Simulation summary

DFT-LDA run on PbTiCl₆ (R3) (remark: doubtful) finished: conduction-band effective mass = 7.13 m_e
DFT (PBEsol) run on spinel cobalt chromite, Cr(Co)×, 28-atom supercell finished: total spin magnetic moment of the cell = 35.1 μ_B, largest atomic spin magnetic moment = 3.173 μ_B
HSE06 hybrid DFT run on tin dioxide (SnO₂) (P3₁21), (0001)-oriented surface, 10.4 Å thin film finished: ionization energy = 8.52 eV; vs experiment: SnO2 (P42/mnm): ionisation energy = 8.6 eV
rev-vdW-DF2 run on HfO2 (P42/nmc) (remark: doubtful: it includes the strain energy of another functional's geometry) finished: formation energy = -3.75 eV/atom; vs experiment: HfO2 (phase not stated): formation enthalpy = -271 kcal/mol (298 K)
r2SCAN meta-GGA run on alpha-quartz GeO2 (P3221), (0001) surface, 5.7 Å film finished: ⟨dNN⟩ = 1.695 Å, film thickness t from the outermost nuclear positions = 4.840 Å, minimum atomic pair distance r_min = 1.630 Å
r2SCAN meta-GGA run on Hf₅Zr (P6̄m2), W(Hf) (site 2 of 3), 1 out of 20 finished: density of states within about 0.4 eV of the Fermi energy = 0.888 states/eV per atom
r2SCAN+rVV10 run on BiSbS3 (Cm), sheet, 1 layer (remark: doubtful) finished: ionization energy = 6.49 eV
DFT (PBEsol) run on ordered Sn₀.₂₅Si₀.₂₅Ge₀.₅ (R3m), Sb(Si) (site 2 of 2), 1 out of 8 finished: density of states within about 0.4 eV of the Fermi energy = 0.143 states/eV per atom
DFT (PBEsol) run on PtNiGe2 (Pmn21), (100) surface, 7.2 Å film finished: work function φ = 4.77 eV
DFT (PBE) run on Hf₂Ti₂CN (Pm) finished: formation energy = -0.96 eV/atom
DFT (PBE) run on LaIr₂As₂ (Cmme), Ge(As) (5-fold site), 1 out of 12 finished: a = 6.134 Å, lattice constant b = 6.143 Å, c lattice constant = 10.09 Å, average of the 5 shortest interatomic distances from the doping site = 2.561 Å, change in average atomic volume = 0.070 %
PET-OMAD-S (machine-learned potential) run on In3Al3AsSb5 (Pm), neutral In-on-Sb antisite (site 2 of 5), 24-atom cell, from the pure elements finished: E_form = 1.40 eV
DFT (PBEsol) run on AlIn₃Ga₂As₆ (P1) finished: mixing energy relative to In₂GaAs₃ and Al₂GaAs₃ in the Imm2 structure = 3.434 meV atom⁻¹
RPBE run on molybdenum mononitride (MoN) (P6₃/mmc), Nᵢ×, 32-atom supercell finished: density of states within about 0.4 eV of the Fermi energy = 0.366 states/eV per atom
DFT-LDA run on NbWS₄ (P6̄m2), V(W)×, 24-atom supercell finished: density of states within about 0.4 eV of the Fermi energy = 0.681 states/eV per atom
HSEsol run on (112̄0) InGaPAs surface (P3m1), 6.1 Å thin film finished: calculated Eg = 1.61 eV